First-principles data

tetragonal LaKTe4 in P4/nbm by DFT (r2SCAN) => ΔEf -1.20 eV atom⁻¹
hexagonal V3Se2Te4 in P-6m2 by vdW-DF2 (remark: doubtful: it includes the strain energy of another functional's geometry) => ΔEf -0.26 eV atom⁻¹
NbMo2O8 in P-3m1 by hybrid DFT (HSE06) (remark: doubtful: it includes the strain energy of another functional's geometry) => ΔEf -2.16 eV atom⁻¹
La2Rh2PdGe3 in Amm2 by PET-MAD-S 1.6 (machine-learned potential) => ΔEf -1.02 eV atom⁻¹
rhombohedral Zn2Hg3Mg2Se7 in R3m by DFT (PBEsol) => ΔEf -0.60 eV atom⁻¹
HfCoNiSi3 in R3m by hybrid DFT (HSE06) (remark: doubtful: it includes the strain energy of another functional's geometry) => ΔEf -0.44 eV atom⁻¹
monoclinic NbTa7C4 in Pm by hybrid DFT (HSE06) => ΔEf -0.77 eV atom⁻¹
hexagonal MoNb2Ta2P5 in P-6m2, P-6m2-ordered, unlike-pair fraction 7% by DFT (PBEsol) => ΔEf -1.00 eV atom⁻¹
orthorhombic AgK3H4 in Imm2 by PET-OMat-S (machine-learned potential) => ΔEf -0.11 eV atom⁻¹
monoclinic Ge3Si2C in Cm by hybrid DFT (HSE06) (remark: doubtful: it includes the strain energy of another functional's geometry) => ΔEf 0.28 eV atom⁻¹
rhombohedral Al4Ag2Ti in R-3m by TM (remark: doubtful: it includes the strain energy of another functional's geometry) => ΔEf -0.08 eV atom⁻¹
rhombohedral SnNb in R-3m by r2SCAN+rVV10 (remark: doubtful: it includes the strain energy of another functional's geometry) => ΔEf 0.08 eV atom⁻¹